Im-3m K(110) on Cmcm TiSi2(021) by r2SCAN+rVV10 => ideal work of separation 1.10 J m⁻², shortest nearest-neighbor distance across the interface 3.28 angstrom, work function of K minus that of TiSi₂ -2.48 eV